DFT results

Calculations on Ru₃Ti₂Zr (P4/mmm, #123) with PET-MAD-S 1.6 (machine-learned potential) yield a Hill shear modulus of 75.91 GPa, an E_VRH of 193.9 GPa, a stiffness matrix element C11 of 316.2 GPa, a stiffness matrix element C12 of 53.61 GPa, a stiffness matrix element C13 of 67.72 GPa and a stiffness matrix element C33 of 296.6 GPa.
Calculations on Au₅Pd₄ (Immm, #71) with PET-OMat-S (machine-learned potential) yield a Hill shear modulus of 30.86 GPa, an E_VRH of 86.65 GPa, a Poisson's ratio (Hill) of 0.404, a longitudinal sound velocity v_l (polycrystalline) of 3.504 km/s, an aggregate shear-wave velocity V_S of 1.408 km/s and a Debye temperature Θ_D from the average sound velocity of 185.7 K.
With MACE-MPA-0 (machine-learned potential), we obtain for Co₂Ti₃Si₃ (Cmcm, #63) a Hill shear modulus of 87.04 GPa, an E_VRH of 223.8 GPa, a highest zone-center phonon frequency of the computed cell of 467.4 cm-1, a Poisson's ratio (Hill) of 0.286, a longitudinal sound velocity v_l (polycrystalline) of 7.416 km/s and an aggregate shear-wave velocity V_S of 4.061 km/s.
With PET-OMAD-S (machine-learned potential), we obtain for Ir4Bi4TeS3 (R3) a Hill shear modulus of 69.89 GPa, an E_VRH of 177.9 GPa, a highest zone-center phonon frequency of the computed cell of 314.3 cm-1, a ΔH_mix relative to IrBiTe (P213) and IrBiS (P213) of 47.56 meV/atom, a Poisson's ratio (Hill) of 0.273 and a longitudinal sound velocity v_l (polycrystalline) of 4.237 km/s.